Calculated properties

crystal, space group, case, functional, remark, result
1T-NbS2, P-3m1, "Ni_Nb center, substituted fraction x = 1/9", r2SCAN-L, -, density of states within about 0.4 eV of the Fermi level 0.515 states/eV per atom
Hf3Ti2C2N3, Imm2, "neutral Hf vacancy (site 3 of 3), 50-atom cell", BEEF-vdW, -, density of states within about 0.4 eV of the Fermi level 0.247 states/eV per atom
Fe3Pt5, C2/c, -, r2SCAN+rVV10, -, density of states within about 0.4 eV of the Fermi level 0.570 states/eV per atom; spin polarisation near the Fermi level -45.43 %; largest spin moment on one atom 3.412 μB
Ca6NiSb2, P-62m, -, SOGGA, -, density of states within about 0.4 eV of the Fermi level 0.610 states/eV per atom
La3Ag3In, P-1, "Au_Ag center (next to 1 Ag, 1 In and 7 La), substituted fraction x = 1/12", r2SCAN, -, density of states within about 0.4 eV of the Fermi level 0.987 states/eV per atom
NbW3S3Se5, Pm, "As_S center (site 2 of 3), substituted fraction x = 1/6", r2SCAN+rVV10, -, density of states within about 0.4 eV of the Fermi level 0.372 states/eV per atom
Ti2Zn3Al3, Pmmm, "neutral v_Zn center (next to 6 Al, 4 Ti and 2 Zn), supercell of 32 atoms", AM05, "doubtful: the average over energy may be far from the value at the Fermi level itself, and can even change the other way", density of states within about 0.4 eV of the Fermi level 0.414 states/eV per atom
quadruple perovskite SrFe4Cu3O12, -, "neutral v_Fe center, supercell of 40 atoms", PBEsol, -, density of states within about 0.4 eV of the Fermi level 0.438 states/eV per atom; spin polarisation near the Fermi level -16.32 %; net spin moment of the cell 15.37 μB; largest spin moment on one atom 1.845 μB
Ta8Zn, I4/mmm, -, SOGGA, -, density of states within about 0.4 eV of the Fermi level 0.947 states/eV per atom
V5B2C, I4/mcm, -, WC, -, density of states within about 0.4 eV of the Fermi level 0.504 states/eV per atom
CrCuAl2, P4/mmm, -, r2SCAN, -, density of states within about 0.4 eV of the Fermi level 0.461 states/eV per atom; spin polarisation near the Fermi level 15.62 %; largest spin moment on one atom 2.686 μB
Ag5Cu3, Pmm2, -, r2SCAN, -, density of states within about 0.4 eV of the Fermi level 0.267 states/eV per atom
Rh3CoNi3Al7, P1, "neutral Co_Ni center (next to 8 Al, 2 Co and 4 Rh), supercell of 28 atoms", PBEsol, -, density of states within about 0.4 eV of the Fermi level 0.482 states/eV per atom
Sr2CaPt6PdB2, C2/m, "Cu_Pt center, substituted fraction x = 1/18", PBEsol, -, density of states within about 0.4 eV of the Fermi level 0.257 states/eV per atom
RuNiGaAl, Pmmm, -, optB88-vdW, -, density of states within about 0.4 eV of the Fermi level 0.337 states/eV per atom
Y6AsN2S2, C2/m, -, r2SCAN+D3(BJ), -, density of states within about 0.4 eV of the Fermi level 0.359 states/eV per atom
ScPtGa, P-62m, "W_Sc center, 16.7% W-doped", HSE06, -, density of states within about 0.4 eV of the Fermi level 0.343 states/eV per atom
ordered Ga0.7Al0.3, P-1, "neutral v_Ga center (site 3 of 4), supercell of 30 atoms", r2SCAN, doubtful, density of states within about 0.4 eV of the Fermi level 0.331 states/eV per atom
CaNi4O8, R-3m, "S_Ni center (site 1 of 2), substituted fraction x = 1/8", HSE12s, "doubtful: the run may have ended in a false, metastable or unconverged electronic or spin state", density of states within about 0.4 eV of the Fermi level 0.063 states/eV per atom; spin polarisation near the Fermi level 66.56 %
Mg3NiAu2, P4/mmm, -, PBEsol, -, density of states within about 0.4 eV of the Fermi level 0.375 states/eV per atom
CuHfP2, P4/nmm, -, PBEsol, -, density of states within about 0.4 eV of the Fermi level 0.290 states/eV per atom
delta′-Ti2N, I41/amd, "F_N center, substituted fraction x = 1/10", PBEsol, -, density of states within about 0.4 eV of the Fermi level 0.526 states/eV per atom
Mg2LaZn3, P6/mmm, -, optB88-vdW, -, density of states within about 0.4 eV of the Fermi level 0.468 states/eV per atom
Mn2Ir2Co2GaSi, P-4m2, "In_Ga center, substituted fraction x = 1/4", rev-vdW-DF2, -, density of states within about 0.4 eV of the Fermi level 0.436 states/eV per atom; spin polarisation near the Fermi level 69.37 %; net spin moment of the cell 36.02 μB; largest spin moment on one atom 3.290 μB
Ag14GaGe, Amm2, "neutral N_i center, supercell of 32 atoms", HISS, -, density of states within about 0.4 eV of the Fermi level 0.219 states/eV per atom
Fe4Co5Ni7, P2/m, "neutral Fe vacancy (site 3 of 4), 32-atom cell", r2SCAN+rVV10, -, density of states within about 0.4 eV of the Fermi level 0.712 states/eV per atom; spin polarisation near the Fermi level -62.82 %; net spin moment of the cell 48.4 μB; largest spin moment on one atom 3.088 μB
Sc4Ru7Ge6, Im-3m, "Si_Ge center, substituted fraction x = 1/12", vdW-DF3-opt1, -, density of states within about 0.4 eV of the Fermi level 0.750 states/eV per atom
YbAl2Si2, P-3m1, "neutral H_i center, supercell of 30 atoms", HISS, -, density of states within about 0.4 eV of the Fermi level 0.131 states/eV per atom
MgMnPt2, P4/mmm, "Fe_Mn center, substituted fraction x = 1/8", PBEsol, not the ground state, density of states within about 0.4 eV of the Fermi level 0.404 states/eV per atom; spin polarisation near the Fermi level -14.15 %; net spin moment of the cell 35.58 μB; largest spin moment on one atom 3.950 μB
beta1-Ni3Si, -, "Pd_Si center, substituted fraction x = 1/8", PBEsol, -, density of states within about 0.4 eV of the Fermi level 0.951 states/eV per atom; spin polarisation near the Fermi level -2.05 %; largest spin moment on one atom 0.021 μB
Ta3Mo, P4/nmm, "neutral v_Ta center (next to 4 Mo and 10 Ta), supercell of 32 atoms", r2SCAN+SOC, -, density of states within about 0.4 eV of the Fermi level 1.079 states/eV per atom
ordered TaWS0.5Se3.5, Pm, -, r2SCAN+rVV10, -, density of states within about 0.4 eV of the Fermi level 0.441 states/eV per atom